Task: estimate the HSE06+SOC result for n-type conduction in orthorhombic dicalcium silicide.
Answer: highest power factor normalised by the relaxation time at 300 K with a Seebeck coefficient of magnitude no less than 100 microvolts per K 4.0 ×10¹⁰ W/(m K² s)

Task: estimate the HSE06+SOC result for electrons in MgGa2Se2S2 in R-3m.
Answer: largest ratio of power factor to scattering time at 300 K 4.2 ×10¹⁰ W/(m K² s), largest ratio of power factor to scattering time at 600 K 18 ×10¹⁰ W/(m K² s) and largest ratio of power factor to scattering time at 900 K 39 ×10¹⁰ W/(m K² s)

Q: What does HSE06 hybrid DFT give for holes in Cs2KSmCl6 in Fm-3m?
A: The largest ratio of power factor to scattering time at 300 K is 23 ×10¹⁰ W/(m K² s), the largest ratio of power factor to scattering time at 600 K is 28 ×10¹⁰ W/(m K² s) and the largest ratio of power factor to scattering time at 900 K is 29 ×10¹⁰ W/(m K² s).

Task: estimate the HSE06+SOC result for n-type conduction in Sr<sub>2</sub>CaAs<sub>2</sub> in No. 72.
Answer: highest power factor normalised by the relaxation time at 300 K with a Seebeck coefficient of magnitude no less than 100 microvolts per K 1.9 ×10¹⁰ W/(m K² s) and highest power factor normalised by the relaxation time at 600 K with a Seebeck coefficient of magnitude no less than 100 microvolts per K 15 ×10¹⁰ W/(m K² s)

Task: estimate the r2SCAN+SOC result for n-type conduction in ammonium metaarsenite in No. 14.
Answer: largest ratio of power factor to scattering time at 300 K 17 ×10¹⁰ W/(m K² s), largest ratio of power factor to scattering time at 600 K 39 ×10¹⁰ W/(m K² s) and largest ratio of power factor to scattering time at 900 K 57 ×10¹⁰ W/(m K² s)

Task: estimate the HSE06+SOC result for n-type conduction in SrCa<sub>8</sub>Sb<sub>6</sub> in No. 148.
Answer: largest ratio of power factor to scattering time at 300 K 12 ×10¹⁰ W/(m K² s), largest ratio of power factor to scattering time at 600 K 27 ×10¹⁰ W/(m K² s) and largest ratio of power factor to scattering time at 900 K 38 ×10¹⁰ W/(m K² s)

Q: What does HSE06+SOC give for hole transport in K<sub>2</sub>Se<sub>2</sub>O<sub>7</sub> in No. 15 (remark: The holes are so heavy that they may hop rather than move in bands, which the calculation assumes)?
A: The largest ratio of power factor to scattering time at 300 K is 3.4 ×10¹⁰ W/(m K² s), the largest ratio of power factor to scattering time at 600 K is 3.7 ×10¹⁰ W/(m K² s) and the largest ratio of power factor to scattering time at 900 K is 3.5 ×10¹⁰ W/(m K² s).

Task: estimate the r2SCAN+SOC result for electrons in AgAlSiSe4 in I-4.
Answer: largest ratio of power factor to scattering time at 300 K 7.9 ×10¹⁰ W/(m K² s), largest ratio of power factor to scattering time at 600 K 26 ×10¹⁰ W/(m K² s) and largest ratio of power factor to scattering time at 900 K 44 ×10¹⁰ W/(m K² s)

Q: What does HSE06+SOC give for n-type conduction in CaCu<sub>2</sub>O<sub>2</sub> in No. 141?
A: The highest power factor normalised by the relaxation time at 900 K with a Seebeck coefficient of magnitude no less than 100 microvolts per K is 12 ×10¹⁰ W/(m K² s).

Task: estimate the r2SCAN+SOC result for holes in La3Si6N11 in P4bm.
Answer: largest ratio of power factor to scattering time at 300 K 4.8 ×10¹⁰ W/(m K² s), largest ratio of power factor to scattering time at 600 K 9.3 ×10¹⁰ W/(m K² s) and largest ratio of power factor to scattering time at 900 K 11 ×10¹⁰ W/(m K² s)

Q: What does r2SCAN+SOC give for n-type conduction in CaTi<sub>2</sub>O<sub>5</sub> in No. 55?
A: The largest ratio of power factor to scattering time at 300 K is 16 ×10¹⁰ W/(m K² s), the largest ratio of power factor to scattering time at 600 K is 24 ×10¹⁰ W/(m K² s) and the largest ratio of power factor to scattering time at 900 K is 27 ×10¹⁰ W/(m K² s).

Q: What does HSE06+SOC give for n-type conduction in Bi<sub>2</sub>Se<sub>2</sub>S in No. 166?
A: The largest ratio of power factor to scattering time at 300 K is 1.6 ×10¹⁰ W/(m K² s), the largest ratio of power factor to scattering time at 600 K is 5.6 ×10¹⁰ W/(m K² s) and the largest ratio of power factor to scattering time at 900 K is 11 ×10¹⁰ W/(m K² s).

Task: estimate the r2SCAN+SOC result for hole transport in octalithium silicate in No. 185 (remark: The holes are so heavy that they may hop rather than move in bands, which the calculation assumes).
Answer: largest ratio of power factor to scattering time at 300 K 14 ×10¹⁰ W/(m K² s), largest ratio of power factor to scattering time at 600 K 17 ×10¹⁰ W/(m K² s) and largest ratio of power factor to scattering time at 900 K 17 ×10¹⁰ W/(m K² s)

Q: What does r2SCAN+SOC give for electrons in BaAl2Te4 in Cccm?
A: The largest ratio of power factor to scattering time at 300 K is 2.3 ×10¹⁰ W/(m K² s), the largest ratio of power factor to scattering time at 600 K is 6.5 ×10¹⁰ W/(m K² s) and the largest ratio of power factor to scattering time at 900 K is 12 ×10¹⁰ W/(m K² s).

Q: What does r2SCAN+SOC give for n-type conduction in Ag<sub>2</sub>Al<sub>2</sub>TeS<sub>3</sub> in No. 5?
A: The largest ratio of power factor to scattering time at 300 K is 1.9 ×10¹⁰ W/(m K² s), the largest ratio of power factor to scattering time at 600 K is 5.3 ×10¹⁰ W/(m K² s) and the largest ratio of power factor to scattering time at 900 K is 9.5 ×10¹⁰ W/(m K² s).

Q: What does r2SCAN+SOC give for n-type conduction in Ag<sub>2</sub>SnTeSe<sub>2</sub> in No. 36 (remark: The undoped crystal's own electrons and holes change the coefficient by 10 μV/K or more up to 10¹⁸ per cm³ at 600 K and up to 10¹⁹ at 900 K, and the second set's often at heavier doping and lower temperature too. Those values hang on the gap, and on giving electrons and holes the same relaxation time. r2SCAN usually makes a gap too narrow. HSE06 gives these bands a gap of 0.63 eV)?
A: The largest ratio of power factor to scattering time at 300 K is 0.77 ×10¹⁰ W/(m K² s), the largest ratio of power factor to scattering time at 600 K is 3.0 ×10¹⁰ W/(m K² s) and the largest ratio of power factor to scattering time at 900 K is 8.1 ×10¹⁰ W/(m K² s).